- CaMgS2 in Cmcm, (001) surface, 10.9 Å film: r2SCAN specific surface energy 0.35 J m⁻²
- monoclinic Ca6 Ge1 Si3 Sr2 in Pm: PET-OMat-S+D3(BJ) (machine-learned potential) bulk modulus 37 GPa
- Zr2BTe in P63/mmc, neutral Te vacancy, 32-atom cell, from the pure elements: PBEsol E_form 3.40 eV
- monoclinic Au1 Ir1 Ti1 in C2/m, (100) slab, 17.4 Å thick film: r2SCAN average DOS within approximately ±0.2 eV of the Fermi level 0.728 states/eV per atom
- tetragonal Co2 Nb1 Sc1 in P4/mmm, (110) slab, 8.6 Å thick film: PBEsol specific surface energy 1.72 J m⁻²
- Y6Sb5Se in C2/m, (010) surface, 6.4 Å film: HSE06 work function Φ 3.86 eV
- monoclinic Ni1 P1 S1 in P21/c, (001) slab, 10.9 Å thick film: r2SCAN avg. NN distance rNN 2.167 Å, z_max − z_min of the slab's atomic positions 9.417 Å, shortest interatomic distance 2.122 Å
- orthorhombic Ga2 Sn1 Y5 in Fmmm, neutral vacancy on the Ga sublattice, 32-site supercell: HISS average DOS within approximately ±0.4 eV of the Fermi level 0.664 states/eV per atom
- GaAl3P2As2 in Cmm2, neutral P vacancy, 32-atom cell: HSE06 computed largest gap near EF 0.906 eV, computed energy separation between the highest filled and lowest empty states 0.092 eV, total spin magnetic moment of the cell 1 μB, largest local magnetic moment (spin contribution) 0.171 μB
- tetragonal Mg1 Rh1 Zn1 in I4/mmm: HSE06 average DOS within approximately ±0.2 eV of the Fermi level 0.325 states/eV per atom
- orthorhombic Ge1 N4 Si1 Zr1 in I212121, neutral vacancy on the N sublattice (4-fold site), 28-site supercell: PBEsol (remark: doubtful) total spin magnetic moment of the cell 0.477 μB, largest local magnetic moment (spin contribution) 0.031 μB
- tetragonal Ir5 Sc4 Y1 in P4/mmm: HSE06 computed energy gap 0.00 eV